Relaxed structures from a DFT study of the gas-phase ligand exchange InCl3 + Ga(CH3)3 → In(CH3)Cl2 + Ga(CH3)2Cl

They can include metastable forms and fragments. Learned potentials proposed many of the starting structures.

The products' complex (3 C, 3 Cl, 1 Ga, 9 H and 1 In atoms, singlet), relaxed in ωB97X-D3(BJ):
17
pbc="F F F"
In -2.109 -0.479 0.317
Cl -4.151 0.328 -0.411
Cl -0.709 -0.596 -1.746
Cl -0.798 1.559 0.917
Ga 0.859 0.803 -0.621
C 1.93 -0.447 0.429
H 2.544 0.09 1.168
H 1.28 -1.151 0.969
H 2.6 -1.029 -0.222
C -1.669 -2.084 1.626
H -2.595 -2.542 1.998
H -1.082 -1.706 2.475
H -1.08 -2.839 1.087
C 1.198 2.3 -1.818
H 0.244 2.712 -2.181
H 1.792 1.979 -2.687
H 1.749 3.1 -1.299

The reactants' complex (3 C, 3 Cl, 1 Ga, 9 H and 1 In atoms, singlet), relaxed in ωB97X-D3(BJ):
17
pbc="F F F"
In 1.89 2.545 -1.076
Cl 0.174 4.042 -1.468
Cl 3.193 2.854 0.807
Cl 2.843 1.494 -2.9
Ga -0.677 -0.921 0.387
C -2.484 -0.407 0.929
H -2.94 0.26 0.179
H -2.438 0.162 1.874
H -3.145 -1.272 1.083
C 0.149 -2.693 0.355
H 0.571 -2.9 -0.643
H 0.99 -2.726 1.068
H -0.555 -3.497 0.612
C 0.494 0.601 -0.228
H 0.268 1.434 0.456
H 1.532 0.24 -0.181
H 0.138 0.783 -1.256
